Formula	Space group	Case	Method	Result
In2MgBa	Fm-3m	lattice parameters set to CaMgIn2 values	DFT (r2SCAN)	nearest-neighbor distance averaged over all atoms 3.201 Å; average distance from the Ba site to its 8 nearest neighbors 3.201 Å
ZnCdTe2	Pmc21	strained +1.5% in shear between [100] and [001]	DFT (r2SCAN)	nearest-neighbor distance averaged over all atoms 2.695 Å; d_min(Zn–first shell) 2.646 Å; largest Zn–ligand distance in the first coordination shell 2.676 Å